DFT results

F interstitial in amorphous In-Ga-Zn-O (In:Ga:Zn = 3:2:1), site of a threefold-coordinated fluoride anion at charge -1, F bound to In at 2.14 and 2.26 Å and Ga at 2.31 Å, E$_F$ at the bottom of the conduction band, ½F$_2$ reference by HSE06 (remark: a learned potential made the glass; not checked against measurements; one site in one model) => formation energy in charge state -1 -2.45 eV
the gas-phase dissociation tBuSH⁻ (in loosely held pieces) → tBu + SH⁻, parent molecule: tert-butanethiol by ωB97M-V//ωB97X-D3(BJ) (remark: not checked against measurements; the ion is at best metastable) => energy change on dissociation at 0 K 0.27 eV
amorphous Si3N4 with 4.3 NH2 and 4.3 NH per nm², trichloro(propyl)silane adsorbed, 1.16 nm² cell by transition-state theory on HSE06-D3(BJ)//r²SCAN+rVV10 (remark: not checked against measurements; one patch of a glass that a learned potential made; the slab has a lower form) => Arrhenius activation energy for molecular desorption (250 °C) 0.73 eV, log10 of the molecular desorption rate constant in s⁻¹ at 150 °C 8.8, log10 of the molecular desorption rate constant in s⁻¹ at 250 °C 10.4, log10 of the molecular desorption rate constant in s⁻¹ at 350 °C 11.6, log10 of the molecular desorption rate constant in s⁻¹ at 450 °C 12.3
dissociation of MoOI* into MoO* and I* on Si-terminated hexagonal MoSi$_2$(10$\bar{1}$1) by harmonic transition-state theory on optB88-vdW//rev-vdW-DF2 (remark: the same calculation in rev-vdW-DF2 missed its lab check on barriers) => log10(k$_f$/s⁻¹) at 200 °C 3.2, log10(k$_f$/s⁻¹) at 300 °C 4.8, log10(k$_f$/s⁻¹) at 400 °C 5.9
pristine W(110), reaction Mo(C6H6)2 → Mo(C6H6)* + C6H6* at a full inhibitor layer of acetylacetone (enol) (bound by Hacac → C5H7O2* + ½ H2; 2.7 per nm²), 10 Pa gas pressure, 1.48 nm² cell by transition-state theory on r²SCAN+rVV10 (remark: not checked against measurements; a structure isn't fully relaxed; from a constrained structure, not a true saddle; the final products' energy is unknown; the inhibitors move aside, over an unknown barrier; with estimated vibrations) => lg(r$_{net}$ / s⁻¹) per site, competing pathways excluded, T = 150 °C -63.0, lg(r$_{net}$ / s⁻¹) per site, competing pathways excluded, T = 250 °C -51.2, lg(r$_{net}$ / s⁻¹) per site, competing pathways excluded, T = 350 °C -43.2
SiFI2 adsorbed on C54-TiSi2(111) with Si termination by r²SCAN+rVV10//rev-vdW-DF2 (remark: the same calculation in rev-vdW-DF2 missed its lab check) => formation energy w.r.t. HF(g) + SiH$_4$(g) + HI(g) + H$_2$(g) -3.73 eV
amorphous 2:1:3 indium-gallium-zinc oxide, 12 non-hydroxyl O atoms (those within 4 Å of the defect) at interstitial H (charge +1; as a hydroxyl; nearest metals Zn at 2.3 Å, Zn at 2.4 Å, Ga at 2.5 Å, In at 2.9 Å and In at 2.9 Å) by r2SCAN (remark: not checked against measurements; a learned potential made the glass; without the cell's charged background, about 0.2 eV higher per unit of positive charge) => average initial-state O 1s BE shift vs. the same atoms in the defect-free cell -0.03 eV
m-zirconium dioxide, carbon interstitial, charge +3, spin 1/2, about C1 symmetry, nucleus: Zr with 7 O at 2.02 to 2.37 Å, 4.56 Å from the atom with the most spin by HSE06 (remark: this charge is never the stable one) => C$_Q$(⁹¹Zr) -38.9 MHz, asymmetry parameter of the electric-field-gradient (EFG) tensor 0.30, local spin population from Voronoi analysis 0.005 electrons, site-projected net spin of s character (PAW sphere) 0.001 electrons, d-orbital spin population in the atom's PAW sphere 0.004 electrons
vacuum-separated Hf$_{0.5}$Zr$_{0.5}$O$_2$ (101) slab containing 3 cation planes and constructed from the tetragonal structure (space group P42/nmc), indexing cell: 3.6 × 3.6 × 5.2 Å, cation order: alternating Hf/Zr planes, H$_2$O coverage: 4 per 45 Å² cell on each face by r²SCAN+rVV10 (remark: this method missed its lab check; it may have no barrier to the lower form; only metastable) => surface energy (mean of both faces, relative to the crystal and free H2O at 0 K) -0.30 J/m^2, adsorption energy per H$_2$O relative to the bare film (negative if favorable) -1.263 eV
tBuOH adsorbed on hydroxylated monoclinic HfO2(-111), with 2.3 terminal OH and 2.3 bridging OH per nm², coverage 0.76 per nm², intact by HSE06-D3//r²SCAN+rVV10 (remark: not checked against measurements) => adsorption energy (negative if bound) -1.45 eV
ditungsten carbide (P$\bar{3}$1m), titanium interstitial by r2SCAN (remark: not checked against measurements) => impurity formation energy of Ti with μ_Ti = E$_{bulk}$(Ti) 4.12 eV
amorphous SiO2 with 4.1 OH per nm², reaction O-[C6H15Si]* + HfCp(NMe2)3 → O-Hf(C5H5)(NMe2)2* + [C6H15Si]NMe2 (HfCp(NMe2)3 = (cyclopentadienyl)tris(dimethylamido)hafnium) at a full inhibitor layer of butyl(dimethylamino)dimethylsilane (bound by SiMe2(nBu)(NMe2) + H* → SiC6H15* + C2H7N; 2.1 per nm²), less one molecule per cell,, 1.45 nm² cell by ωB97M-V//r²SCAN+rVV10 (remark: not checked against measurements; from a constrained structure, not a true saddle; one patch of a glass that a learned potential made; the slab has a lower form) => transition-state energy relative to the separated reactants 0.52 eV, activation energy from the adsorbed state 1.60 eV
wurtzite indium nitride, phosphorus replacing nitrogen, charge state 0, defect concentration 1×10²⁰ cm⁻³, orientational average by HSE06 (partly with r²SCAN force constants) + T-matrix and Boltzmann transport (remark: the same calculation in r2SCAN missed its lab check) => κ$_L$ (300 K, defect mass perturbation only) 129 W/mK, κ$_L$ (300 K, defect IFC perturbation only) 79.7 W/mK
gas-phase dissociative electron attachment e⁻ + GeMe2(NMe2) → GeMe(NMe2)⁻ + CH3 by PBE0-D3(BJ)//ωB97X-D3(BJ) (remark: not checked against measurements) => 0 K thermochemical threshold energy 1.39 eV
surface step Ru(OH)* + H* → Ru* + H$_2$O* on a Ru(10$\bar{1}$5) surface by harmonic transition-state theory on RPBE//rev-vdW-DF2 (remark: the saddle is only one stage's, and another may be higher; DFT didn't follow the whole path) => log10 of the forward rate constant in s⁻¹ at 200 °C, per site at unit coverages 0.9, log10 of the forward rate constant in s⁻¹ at 300 °C, per site at unit coverages 3.1, log10 of the forward rate constant in s⁻¹ at 400 °C, per site at unit coverages 4.7, common logarithm of the rate constant of the back reaction in s⁻¹ per site, at 300 °C and unit coverages 8.1
copper dialuminide (I4/mcm), silicon replacing aluminum by optB86b-vdW on r²SCAN geometries (remark: not checked against measurements) => solution energy of Si relative to bulk Si and bulk Al 0.41 eV
second intermediate in the aqueous cleavage of the Si-Si bond of Si(OH)3-SiH3 (a cluster model of silicon) by water, 2 further explicit waters, in pure water, associative path; at this point: adduct by B3LYP-D4/C-PCM => Si(central)–Si(leaving) bond length 2.425 Å
α-gallium nitride, pair made of a gallium-site vacancy and boron replacing gallium, spin magnetic moments of 1 and 0 μB in charge states +2 and +1, respectively, metastable in charge state +1 by r²SCAN + one-dimensional multiphonon theory with HSE06 coupling (remark: the same atoms are lower as another defect; the spin is unsure; may be a broken-symmetry spin state; one charge would lose its carrier to a band; such values missed their lab check badly, and real capture can be far faster) => hole-capture cross section of the +1 charge state at 300 K, direct multiphonon process 2.1e-20 cm²
gaseous NiF3, name: nickel trifluoride by ωB97M-V//ωB97X-D3(BJ) => Ni 3d contribution to the orbital occupied by the extra electron at the optimized anion geometry 88 %, Ni 4s contribution to the orbital occupied by the extra electron at the optimized anion geometry 8 %, root-mean-square radius of the excess electron's orbital at the optimized anion geometry 0.8 Å
the second transition state in the aqueous cleavage of the Ga-O bond of Ga(OH)2(H2O)-OSn(OH)3 (a cluster model of an oxide of In, Ga, Zn or Sn, such as IGZO or ITO) by oxalic acid, 3 further explicit waters, etchant at 1 mol/L, a path on which the metal first binds the new group; at this point: Ga-O forms by B3LYP-D4/C-PCM => Ga(central)–O(leaving) bond length 1.931 Å, magnitude of the imaginary frequency ν‡ 71 1/cm, forming Ga–O bond distance 2.834 Å, angle between the forming bond and the leaving-group bond 76 °
amorphous 4:2:3 indium-gallium-zinc oxide, O atom (bonded to 3 In and 1 Zn; 3.32 Å from the defect) at interstitial H (charge -1; as H on metal; nearest metals Zn at 1.6 Å, In at 2.1 Å, In at 2.9 Å, In at 3.0 Å and In at 3.1 Å) by HSE06 on r²SCAN geometries (remark: such values missed their lab check; a learned potential made the glass; usually not the lowest form at this charge) => ¹⁷O quadrupolar coupling constant C_Q 2.24 MHz
N-doped Pca2₁ Hf$_{0.5}$Zr$_{0.5}$O$_2$ with N substituting on 9.38% of the anion sublattice and compensating O vacancies on 4.69% of O sites, stress-free, Hf$_{16}$Zr$_{16}$O$_{55}$N$_6$ SQS supercell, one configuration by r²SCAN+rVV10 (remark: a more distorted form of the stress-free polar phase is lower) => effective coordination of Hf atoms 6.6, average bond length of Hf 2.134 Å, effective coordination of Zr atoms 6.4, average bond length of Zr 2.141 Å, effective coordination of O atoms 3.4, average bond length of O 2.137 Å
the reaction CH3C(C)CH2* → CH3C(C)CH* + H* on Si-terminated TaSi2(10-12) by harmonic transition-state theory on RPBE//rev-vdW-DF2 => common logarithm of the rate constant of the back reaction in s⁻¹ per site, at 300 °C and unit coverages 3.5
SiH adsorbed on Co/Si-terminated CoSi(100) by RPBE//rev-vdW-DF2 (remark: the same calculation in rev-vdW-DF2 missed its lab check) => E$_f$ (vs. SiH$_4$(g), H$_2$(g)) -0.12 eV